Computed values

According to MACE-MPA-0 (machine-learned potential), Fe2RhCo (Cmmm) has an average volume per atom of 12.7 Å3/atom.